Simulation summary

Hf on Ga's site next to Zn on Ga's site in β-Ga2O3 in C2/m (charge 0, on the Ga site with 6 O at 1.94 to 2.07 Å, atom: O with 1 Ga at 1.83 Å, 1 Hf at 1.97 Å and 1 Zn at 2.09 Å, 2.0 Å from the defect) was studied in PBEsol ΔSCF on r2SCAN geometries (remark: such values missed their lab check), where its O 1s XPS chemical shift vs. the equivalent site in the defect-free crystal equals -0.05 eV and its O 1s core-level binding energy shift relative to the average over O sites in the perfect crystal equals -0.27 eV.
the homogeneous gas-phase protolytic reaction between SiH(CH3)(NH2)2 and NH3 producing SiH(NH2)3 and CH4 was studied in ωB97X-D3(BJ), where its entropy of the singlet transition state relative to the separated reactants at 298 K and 1 bar equals -173.0 J/(mol K) and its zero-point vibrational energy contribution to the enthalpy of activation from separated reactants along the singlet path equals 1.4 kJ mol⁻¹.
Within RPBE//r2SCAN+rVV10, the removal of one surface atom as RuI3(g) on I adsorbed on clean Ru(0001), coverage 4.0 nm⁻² (surface unit cell of 0.76 nm²) (remark: not checked against measurements; an upper bound) is found to have an energy cost of removal at the easiest site found, with any ligands abstracted from the surface of 8.04 eV.
Within binary-encounter-Bethe (BEB) theory on Hartree-Fock orbitals with an ωB97M-V threshold, gaseous TiCl3(dmp) (name: trichloro(3-dimethylaminopropyl)titanium) (remark: not checked against measurements) is found to have a maximum total electron-impact ionization cross section of 26.7 Å² and a peak position of the electron-impact ionization cross section of 76 eV.
Within r2SCAN+rVV10, wurtzite Al0.75Sc0.25N with Ca on 8.33% of the cation sites and Ti on 8.33% of the cation sites (stress-free, one quasi-random Al28Sc12Ti4Ca4N48 cell, uniform polarization reversal through the layered hexagonal structure) is found to have a volume per cation site (TS) of 22.67 Å^3, a c/a ratio at the transition state of 1.282 and a calculated band gap (at the transition state) of 1.44 eV.
An O atom (neighbours Ga at 1.89 Å (which has 4 O), In at 2.22 Å (6 O), Zn at 2.25 Å (5 O), In at 2.46 Å (6 O), In at 2.54 Å (4 O); 3.01 Å from the defect) at an O vacancy (charge 0; the missing O was bonded to 1 In, 1 Ga and 1 Zn; nearest metals In at 1.8 Å, Ga at 2.5 Å, Zn at 2.6 Å, Zn at 2.7 Å and In at 3.3 Å) in amorphous mixed oxide of indium, gallium and zinc in the atomic proportions 3:2:1 was studied in r2SCAN (remark: not checked against measurements; a learned potential made the glass; it may ionize in a larger cell; with the core hole its sign may differ), where its O 1s binding energy shift in the initial-state approximation, relative to the O mean in the pristine film equals 0.08 eV and its initial-state O 1s core-level shift (CLS) from the same atom's binding energy in the pristine structure equals -0.41 eV.
Sn_Zn in zinc-blende ZnSe (net spin moment: 1 μB for charge +1, 0 μB for charge 0) was studied in HSE06 (remark: such energies were too low in their lab check), where its vertical luminescence energy for conduction-band electron capture, initial defect charge +1 equals 0.50 eV, its vertical optical ionization energy, electron to the conduction band, initial charge state 0 equals 1.33 eV, its photon energy of vertical emission on hole capture at charge 0, if radiative equals 1.09 eV and its vertical photoionization energy for hole emission from charge state +1 equals 1.92 eV.
defective BaZrO3 in the perovskite structure with 1 O vacancy and 2 Zr-site Er per 8 f.u. (most stable configuration found, relaxed to zero stress, Pmm2, apc ≤ bpc ≤ cpc, single-domain at 0 K, fixed strain) was studied in PBEsol (remark: not checked against measurements; the cell is polar, so this may be a frozen ferroelectric's response), where its relative permittivity εr in the a direction from the D–E chord between ±1 MV/cm equals 50.2, its induced polarization along the a axis at E = 1 MV/cm equals 4.36 μC/cm² and its capacitive energy density at an a-axis electric field of 1 MV/cm equals 2.17 J/cm³.
Within RPBE at r2SCAN's lattice, C_As in zinc-blende aluminum arsenide (charge -1, Td symmetry, local vibrational mode: the highest of 4, 3-fold degenerate) is found to have a vibrational wavenumber in the harmonic approximation using a cell with 64 sites and a single k point of 611 cm^-1.
Within HSE06 ΔSCF on r2SCAN+rVV10 geometries, an F atom (bonded to Cl; one of 2 alike) of intact adsorbed ClF3 on amorphous Al2O3 surface at a coverage of 7.2 OH per nm² (adsorption density 0.90 nm⁻²) (remark: not checked against measurements; one small patch, and a learned potential made the glass; the surface is metastable, as it has a lower form; at best metastable, as a reacted form is lower; less sure, as electrons probably drifted into a level that the hole pulls down) is found to have a F 1s CLS relative to gas-phase ClF3 (F bonded to Cl, averaged over 2 atoms) of -2.65 eV.
Within B3LYP-D4/C-PCM with no outer waters, [Pt(C5H7O2)(OH)(H2O)](aq) (square planar, singlet, ligand bound by 2 carbonyl O; ligand, in any protonation state: acetylacetonate) (remark: a structure keeps a stray imaginary mode) is found to have an O–H bond length for the most positively charged H of 0.974 Å, a vibrational ZPE of 396.5 kJ mol⁻¹ and a Pt coordination number of 4.
Sn at the Ir/TiN coincidence phase boundary with (111) planes facing each other and Ti-terminated TiN (solute coverage 1 atom per 1.02 nm², 16:13 coincidence cell, 13.9° rotation, TiN strained 0.8% and 0.8%) was studied in r2SCAN (remark: not checked against measurements; an idealized interface, with no sites tried inside the TiN), where its lowest segregation energy, referenced to a substitutional site in bulk Ir (negative values favour segregation) equals -0.38 eV.